Calculated properties

## amorphous-phase InGaZnO4, Ga atom (bonded to 4 O; 3.72 Å from the defect) at an O vacancy holding one H (charge +1; as H on metal; the missing O was bonded to 1 Ga and 2 Zn; nearest metals Zn at 1.8 Å, Zn at 2.6 Å, Ga at 3.5 Å, Zn at 3.6 Å and Zn at 3.6 Å)
HSE06 on r²SCAN geometries results
remark: such values missed their lab check; a learned potential made the glass; includes a lasting rearrangement of the glass; the sign means little, as η is near 1
quadrupole coupling C_Q of ⁷¹Ga: -6.6 MHz

## amorphous In-Ga-Zn oxide (In:Ga:Zn = 1:3:2), Ga atom (bonded to 4 O; 3.44 Å from the defect) at an O vacancy holding one H (charge -1; as H on metal; the missing O was bonded to 1 In, 1 Ga and 1 Zn; nearest metals Zn at 1.8 Å, In at 2.3 Å, Ga at 2.8 Å, Zn at 3.2 Å and Ga at 3.5 Å)
r2SCAN results
remark: such values missed their lab check; a learned potential made the glass; metals trap two of the electrons, and in HSE06 such forms are almost never as stable as charge +1; includes a lasting rearrangement of the glass; the sign means little, as η is near 1
quadrupole coupling C_Q of ⁷¹Ga: 6.0 MHz
field-gradient asymmetry η: 0.90

## amorphous Ga-Zn oxide (Ga:Zn = 2:1), Ga atom (bonded to 5 O; 2.89 Å from the defect) at interstitial H (charge -1; as H on metal; nearest metals Ga at 1.6 Å, Ga at 2.1 Å, Ga at 2.9 Å, Zn at 3.1 Å and Zn at 3.2 Å)
r2SCAN results
remark: such values missed their lab check; a learned potential made the glass; usually not the lowest form at this charge; includes a lasting rearrangement of the glass
quadrupole coupling C_Q of ⁷¹Ga: -23.8 MHz
field-gradient asymmetry η: 0.04

## amorphous-phase Ga2O3, Ga atom (bonded to 4 O; to 5 O without the defect; 3.86 Å from the defect) at an O vacancy (charge 0; the missing O was bonded to 3 Ga; nearest metals Ga at 1.2 Å, Ga at 1.9 Å, Ga at 2.5 Å, Ga at 3.3 Å and Ga at 3.4 Å)
LAK on r²SCAN geometries results
remark: such values missed their lab check; a learned potential made the glass; includes a lasting rearrangement of the glass
quadrupole coupling C_Q of ⁷¹Ga: -26.7 MHz

## amorphous In-Ga-Zn oxide (In:Ga:Zn = 1:3:6), Ga atom (bonded to 4 O; 3.20 Å from the defect) at interstitial H (charge -1; as a hydroxyl; nearest metals Ga at 2.3 Å, Zn at 2.4 Å, Zn at 2.7 Å, Zn at 2.8 Å and In at 3.0 Å)
LAK on r²SCAN geometries results
remark: such values missed their lab check; a learned potential made the glass; metals trap two of the electrons, and in HSE06 such forms are almost never as stable as charge +1
quadrupole coupling C_Q of ⁷¹Ga: 21.7 MHz

## gallium zinc oxide (amorphous, 5 Ga per 1 Zn), Ga atom (bonded to 4 O; 3.07 Å from the defect) at an O vacancy holding two H (charge +2; as one H on metal and a hydroxyl; the missing O was bonded to 3 Ga; nearest metals Ga at 1.8 Å, Ga at 1.9 Å, Ga at 2.2 Å, Ga at 3.4 Å and Ga at 3.7 Å)
r2SCAN results
remark: such values missed their lab check; a learned potential made the glass
quadrupole coupling C_Q of ⁷¹Ga: -23.4 MHz
field-gradient asymmetry η: 0.79

## amorphous multicomponent oxide with In, Ga and Zn cations in a mole ratio of 2:1:3, Ga atom (bonded to 4 O; to 5 O without the defect; 2.38 Å from the defect) at an O vacancy (charge 0; the missing O was bonded to 2 In, 1 Ga and 1 Zn; nearest metals In at 1.9 Å, In at 2.2 Å, Ga at 2.4 Å, Zn at 3.0 Å and Zn at 3.4 Å)
LAK on r²SCAN geometries results
remark: such values missed their lab check; a learned potential made the glass; includes a lasting rearrangement of the glass
quadrupole coupling C_Q of ⁷¹Ga: 23.9 MHz

## indium gallium oxide (amorphous, 1 In per 5 Ga), Ga atom (bonded to 4 O; 3.83 Å from the defect) at an O vacancy holding one H (charge +1; as H on metal; the missing O was bonded to 3 Ga; nearest metals Ga at 2.0 Å, Ga at 2.2 Å, Ga at 2.7 Å, Ga at 3.0 Å and Ga at 3.3 Å)
HSE06 on r²SCAN geometries results
remark: such values missed their lab check; a learned potential made the glass; includes a lasting rearrangement of the glass
quadrupole coupling C_Q of ⁷¹Ga: -19.9 MHz

## amorphous multicomponent oxide with In, Ga and Zn cations in a mole ratio of 2:3:1, Ga atom (with a share of the trapped electrons; neighbours O at 1.85, 1.91 and 1.95 Å; nearest metal In at 2.75 Å; 1.55 Å from the defect) at an O vacancy (charge 0; the missing O was bonded to 2 In, 1 Ga and 1 Zn; nearest metals Ga at 1.6 Å, In at 1.7 Å, Zn at 2.1 Å, In at 2.5 Å and In at 3.5 Å)
LAK on r²SCAN geometries results
remark: such values missed their lab check; a learned potential made the glass
quadrupole coupling C_Q of ⁷¹Ga: -14.8 MHz
field-gradient asymmetry η: 0.28

## amorphous multicomponent oxide with In, Ga and Zn cations in a mole ratio of 4:2:3, Ga atom (bonded to 4 O; 2.88 Å from the defect) at interstitial H (charge -1; as a hydroxyl; nearest metals In at 2.4 Å, In at 2.5 Å, Ga at 2.9 Å, Ga at 2.9 Å and In at 3.1 Å)
HSE06 on r²SCAN geometries results
remark: such values missed their lab check; a learned potential made the glass; it may ionize in a larger cell; metals trap two of the electrons, and in HSE06 such forms are almost never as stable as charge +1; includes a lasting rearrangement of the glass
quadrupole coupling C_Q of ⁷¹Ga: 22.7 MHz

## amorphous multicomponent oxide with In, Ga and Zn cations in a mole ratio of 2:2:1, Ga atom (bonded to 5 O at 1.83 to 2.00 Å), quenched structure 3, no defects
HSE06 on r²SCAN geometries results
remark: such values missed their lab check; a learned potential made the glass
quadrupole coupling C_Q of ⁷¹Ga: -8.9 MHz

## indium gallium oxide (amorphous, 3 In per 1 Ga), Ga atom (bonded to 4 O; 3.48 Å from the defect) at an O vacancy holding one H (charge -1; as H on metal; the missing O was bonded to 1 In and 2 Ga; nearest metals Ga at 1.8 Å, In at 2.0 Å, Ga at 2.7 Å, Ga at 3.0 Å and Ga at 3.5 Å)
HSE06 on r²SCAN geometries results
remark: such values missed their lab check; a learned potential made the glass; it may ionize in a larger cell; metals trap two of the electrons, and in HSE06 such forms are almost never as stable as charge +1
quadrupole coupling C_Q of ⁷¹Ga: -15.3 MHz